First-principles data

1. rhombohedral Cs2TlSbF6 (space group R3): r2SCAN meta-GGA volume 22 Å³ per atom
2. Ta4GeB3 (space group P63/mmc): r2SCAN meta-GGA volume 13 Å³ per atom
3. monoclinic La4SiSbSe2 (space group P2/m): r²SCAN+rVV10 volume 31 Å³ per atom
4. tetragonal YAg8Ga4 (space group I4/mmm): r2SCAN meta-GGA volume 18 Å³ per atom
5. Sr3Ca5Mn8O21 (space group P1): r²SCAN+U volume 12 Å³ per atom
6. rhombohedral Mg2Zn3Al (space group R-3m): r2SCAN meta-GGA volume 17 Å³ per atom
7. C12H18MoS6 (space group P-1): r²SCAN+rVV10 volume 11 Å³ per atom
8. orthorhombic Ca6Cu2Al (space group Immm): r2SCAN meta-GGA volume 29 Å³ per atom
9. tetragonal TiPt6In (space group P4/mmm): r2SCAN meta-GGA volume 16 Å³ per atom
10. Mg4Pd5Cu (space group P4/mmm): r2SCAN meta-GGA volume 15 Å³ per atom
11. trigonal Gd2HfN3 (space group P-3m1): r2SCAN meta-GGA volume 14 Å³ per atom
12. hexagonal LaCo4Ga (space group P6/mmm): r2SCAN meta-GGA volume 15 Å³ per atom
13. Sm4NBr2Cl3 (space group C2/m): r²SCAN+rVV10 volume 25 Å³ per atom
14. monoclinic Hf4V2Al3C3 (space group C2/c): r2SCAN meta-GGA volume 15 Å³ per atom
15. orthorhombic Li3GaGeO5 (space group Pna2_1): r2SCAN meta-GGA volume 11 Å³ per atom
16. monoclinic Ag2CO2Br2 (space group C2/m): r²SCAN+rVV10 volume 22 Å³ per atom
17. SmNiSi2 (space group Cmcm): r2SCAN meta-GGA volume 17 Å³ per atom
18. orthorhombic NiTi6N4 (space group Cmcm): r2SCAN meta-GGA volume 11 Å³ per atom
19. monoclinic Cr2Ni3Pt4 (space group C2/m): r2SCAN meta-GGA volume 13 Å³ per atom
20. tetragonal K3Cu2PdF9 (space group P4/mmm): r²SCAN+U volume 14 Å³ per atom
21. tetragonal Ti5InGa2 (space group I4/mcm): r2SCAN meta-GGA volume 17 Å³ per atom
22. orthorhombic AgGa6Al3 (space group Cmc2_1): r2SCAN meta-GGA volume 19 Å³ per atom
23. trigonal Ba3MnPu2O9 (space group P321): r²SCAN+U volume 16 Å³ per atom
24. tetragonal Ca5Pt3 (space group I4/mcm): r2SCAN meta-GGA volume 24 Å³ per atom